First-principles data

RbKSe2 (space group P-62m, No. 189) was studied in r2SCAN+rVV10, where its ΔH_f equals -1.11 eV per atom.

Within r²SCAN, LiSr2Zn2Ga (space group P-6m2, No. 187) is found to have a calculated energy gap of 0.00 eV.

Zr2TcH2 (space group I4/mmm, No. 139) was studied in anisotropic Eliashberg theory in r2SCAN, where its anisotropic Migdal–Eliashberg critical temperature T_c calculated with r²SCAN equals 0.5 K.

CdGe2S4 (space group I-4, No. 82) was studied in r2SCAN+rVV10, where its mass density equals 4.02 g/cm3, its energy relative to the most stable decomposition products equals 156 meV atom⁻¹ and its atomization energy per atom equals 3.44 eV per atom.

Rb2CaSnF6 (space group R-3, No. 148) was studied in r²SCAN (remark: without LO-TO splitting), where its highest-frequency Γ mode without LO–TO splitting equals 434 cm-1.

Within r²SCAN, LiCeNS (space group P4/nmm, No. 129) is found to have an ε_∞ (r2SCAN) of 8.38.

Within GGA-PBEsol, Li4H3F (space group P-6m2, No. 187) is found to have a mean atomic volume of 9.3 Å³/atom.

Within r²SCAN, DyGaO3 (space group P63cm) is found to have a clamped-ion dielectric permittivity ε(∞) of 3.93, a frequency of the lowest Γ-point optical mode of 79 cm-1, a top of the phonon spectrum at Γ with the LO–TO correction applied of 725 cm-1 and a mean polar phonon frequency of 302 cm-1.

Within Boltzmann equation in PET-MAD, on a structure that the potential relaxed and DFT didn't, vanadyl phosphate (VO(PO4)) (space group P4/nmm, No. 129) (temperature: 300) is found to have a proportion of lattice thermal conductivity due to interband phonon tunnelling at room temperature (Boltzmann transport, machine-learned interatomic potential) of 9 %, a relative weight of the four-phonon channel in the scattering of phonons that carry heat, from MLIP-based Boltzmann transport at room temperature of 15 % and a Λ_50 at room temperature (phonon BTE, MLIP) of 5.8 nm.

Tm2Ir5B4 (space group Fmmm, No. 69) was studied in r²SCAN, where its mean atomic volume equals 13.5 Å³/atom.

Within r²SCAN, KPt7(CN)15 (space group C2, No. 5) is found to have a calculated energy gap of 3.22 eV.

BaThN2 (space group P6_3/mmc, No. 194) (temperature: 300) was studied in GGA-PBEsol, where its maximum directional κ_lat at room temperature from the phonon BTE with PBEsol force constants equals 4.70 W m-1 K-1, its lowest directional κ_L at room temperature from the PBEsol phonon Boltzmann transport equation equals 3.60 W m-1 K-1, its lattice thermal conductivity anisotropy κ_max/κ_min at room temperature (PBEsol, BTE) equals 1.31, its average lattice thermal conductivity of the isotopically pure crystal at room temperature (BTE, PBEsol) equals 4.35 W m-1 K-1, its mean relative phonon linewidth Γ/ω (PBEsol, 300 K) equals 4.3 % and its phonon mean free path at 50% cumulative lattice thermal conductivity at room temperature (BTE, PBEsol) equals 12.5 nm.

Within r²SCAN, YMoB2 (space group Pnma, No. 62) is found to have a mean atomic volume of 13.2 Å³/atom.

Within DD-r2SCANH with spin-orbit coupling, CaGeN2 (space group I-42d) is found to have a calculated energy gap of 4.67 eV.

Within r2SCAN+rVV10, sodium tantalate (NaTaO3) (space group R3m, No. 160) (remark: without LO-TO splitting) is found to have a highest-frequency Γ mode without LO–TO splitting of 616 cm-1.

cesium dibromochloride (CsBr2Cl) (space group P4/mmm, No. 123) was studied in HSE, where its calculated energy gap equals 2.95 eV.

LuThAsS (space group R3m) was studied in r²SCAN, where its total magnetic moment per atom equals 0.00 μB/atom.

Within GGA-PBE, ThRuIn5 (space group P4/mmm, No. 123) is found to have a calculated energy gap of 0.00 eV.

Within r²SCAN, Sm3NbO7 (space group Amm2, No. 38) is found to have a clamped-ion dielectric permittivity ε(∞) of 4.54, a frequency of the lowest Γ-point optical mode of 70 cm-1, a top of the phonon spectrum at Γ with the LO–TO correction applied of 862 cm-1 and a mean polar phonon frequency of 151 cm-1.

Within r2SCAN+rVV10, RbBrCl2 (space group Pnma, No. 62) is found to have a total magnetic moment per atom of 0.00 μB/atom.

CuPSe3 (space group P-31m, No. 162) was studied in GGA-PBEsol, where its ΔH_f equals -0.08 eV per atom.

Pb2HgO2Cl2 (space group C2/m, No. 12) was studied in r2SCAN+rVV10, where its effective mass of electrons equals 0.53 mₑ.

Within r²SCAN, Mg2Zr3S6 (space group C2/m, No. 12) is found to have a largest atom-resolved magnetic moment of 0.19 μ_B, a μ_0M of 0.05 T, a magnitude of the spin polarisation P at the Fermi energy of 11 % and an energy gain of the FM state over the most stable alternative spin configuration of 11.2 meV per magnetic atom.

Within r2SCAN+rVV10, AgGa3As2Se2 (space group P-4m2, No. 115) is found to have a ΔH_f of -0.46 eV per atom.

Within r²SCAN, YNi4B4 (space group P42/nmc) is found to have a shear modulus μ of 67.3 GPa and a Young's modulus of 183 GPa.

WSb2O6 (space group P21/c) was studied in r²SCAN, where its clamped-ion dielectric permittivity ε(∞) equals 6.35.

hydrogen chloride (HCl) (space group P6_3/m, No. 176) was studied in r2SCAN+rVV10, where its mass density equals 1.61 g/cm3, its energy relative to the most stable decomposition products equals 20 meV atom⁻¹ and its atomization energy per atom equals 2.44 eV per atom. When HCl (cubic, Fm-3m) is measured, the density is 1.48 g/cm³ (98.36 K).

Li4BaSn4Te7 (space group P-3m1, No. 164) was studied in r²SCAN, where its mass density equals 5.22 g/cm3, its energy relative to the most stable decomposition products equals 42 meV atom⁻¹ and its atomization energy per atom equals 3.13 eV per atom.

CsPb2Nb3O10 (space group P4/mmm) was studied in r²SCAN, where its conduction-band density of states effective mass equals 0.93 mₑ, its lightest principal electron mass equals 0.31 mₑ, its vertical energy gap from the conduction band edge to the next band up equals 0.10 eV, its DOS effective mass m_d* for holes equals 1.81 mₑ, its hole effective mass in the lightest direction equals 0.52 mₑ and its vertical energy spacing from the valence band edge to the next band below equals 0.15 eV.

Within r²SCAN, Hg8Sb3O4F15 (space group P-1, No. 2) (gap: G0W0, wavelength: 589, thickness: 500) is found to have a calculated Kane parameter E_p for the transition across the lowest direct bandgap of 0.41 eV.

Within r2SCAN+rVV10, NaLiBa2Bi2 (space group P-6m2, No. 187) is found to have a mass density of 5.77 g/cm3, an energy relative to the most stable decomposition products of 35 meV atom⁻¹ and an atomization energy per atom of 3.02 eV per atom.

Within r²SCAN, beta-silicon nitride (space group P6_3/m, No. 176) is found to have a largest principal effective mass of holes of 1.85 mₑ, a vertical energy spacing from the valence band edge to the next band below of 1.17 eV, a smallest splitting between the lowest and next conduction bands near the conduction band minimum of 0.20 eV, a minimum splitting between the top two valence bands near the VBM of 0.52 eV, an energy of the lowest opposite-spin conduction state above the conduction band minimum of 0.00 eV and an absolute VBM offset between spin channels of 0.00 eV.